anatase TiO2 with 1 S for O in 16 formula units, stress-free, space group P1, the ideal anatase cell's axes a ≤ b / r2SCAN+rVV10 (remark: not checked against measurements; functionals give different space groups; includes local shifts around the defects) / mean Ti polar displacement ⟨u_a⟩ 0.042 Å / average Ti polar off-centering along b 0.006 Å / polar displacement parallel to c averaged over titanium sites 0.000 Å
perovskite CaTiO3 with 1 Zn for Ca in 8 formula units, stress-free, space group Pm, pseudocubic axes a ≤ b ≤ c / LDA (remark: not checked against measurements; the perovskite cell's tilts and polarity may come from its cation order; includes local shifts around the defects) / mean Ti polar displacement ⟨u_a⟩ 0.037 Å / average Ti polar off-centering along b 0.000 Å / polar displacement parallel to c averaged over titanium sites 0.107 Å
Ruddlesden-Popper Sr5Ti4O13 with 2 Zr for Ti in 2 formula units, lowest arrangement found, stress-free, space group Cc, the ideal Ruddlesden-Popper cell's axes a ≤ b / r2SCAN+rVV10 (remark: not checked against measurements; includes local shifts around the defects) / mean Ti polar displacement ⟨u_a⟩ 0.024 Å / average Ti polar off-centering along b 0.024 Å / polar displacement parallel to c averaged over titanium sites 0.009 Å
rutile TiO2 with 2 In for Ti and 2 interstitial H in 8 formula units, lowest arrangement found, stress-free, space group Pm, the ideal rutile cell's axes a ≤ b / r2SCAN+rVV10 (remark: not checked against measurements; another form of the cell is lower in this method; undoped rutile TiO2 comes out much too soft; includes local shifts around the defects) / mean Ti polar displacement ⟨u_a⟩ 0.003 Å / average Ti polar off-centering along b 0.050 Å / polar displacement parallel to c averaged over titanium sites 0.000 Å
perovskite BaTiO3 with 1 In and 1 Nb both substituting for Ti per 8 formula units, lowest-energy configuration found, zero stress, space group Cm, pseudocubic axes with a ≤ b ≤ c / GGA-PBEsol (remark: not checked against measurements; includes local shifts around the defects) / mean Ti polar displacement ⟨u_a⟩ 0.083 Å / average Ti polar off-centering along b 0.083 Å / polar displacement parallel to c averaged over titanium sites 0.153 Å
periodic (001) heterostructure of alternating CaTiO3 and CaHfO3 perovskite layers, alternating 1 and 1 cation layers, zero stress, space group P21, pseudocubic axes with a ≤ b / r2SCAN+rVV10 (remark: not checked against measurements) / mean Ti polar displacement ⟨u_a⟩ 0.086 Å / average Ti polar off-centering along b 0.000 Å / polar displacement parallel to c averaged over titanium sites 0.000 Å
perovskite BaTiO3 with 1 Ba replaced by Zn in a supercell of 8 formula units, fully optimized at 0 GPa, space group P4mm, pseudocubic axes chosen so that a ≤ b ≤ c / LDA (remark: not checked against measurements; includes local shifts around the defects) / mean Ti polar displacement ⟨u_a⟩ 0.000 Å / average Ti polar off-centering along b 0.000 Å / polar displacement parallel to c averaged over titanium sites 0.188 Å
(Sc, Mo) co-doped rutile TiO2 with 2 Sc and 1 Mo on Ti sites in 16 formula units, energetically lowest arrangement found, zero-stress geometry, Fmm2, a_rutile ≤ b_rutile (ideal rutile cell) / r2SCAN+rVV10 (remark: not checked against measurements; the rutile cell can't hold a distortion that may lower it; functionals give different space groups; undoped rutile TiO2 comes out much too soft; includes local shifts around the defects) / mean Ti polar displacement ⟨u_a⟩ 0.021 Å / average Ti polar off-centering along b 0.021 Å / polar displacement parallel to c averaged over titanium sites 0.000 Å
periodic (001) heterostructure of alternating BaTiO3 and BaSnO3 perovskite layers, 2 and 2 cation planes in turn, stress-free, space group Amm2, pseudocubic axes a ≤ b / r2SCAN+rVV10 (remark: not checked against measurements) / mean Ti polar displacement ⟨u_a⟩ 0.143 Å / average Ti polar off-centering along b 0.143 Å / polar displacement parallel to c averaged over titanium sites 0.000 Å / ionic polarization calculated from formal charges 14.4 μC/cm²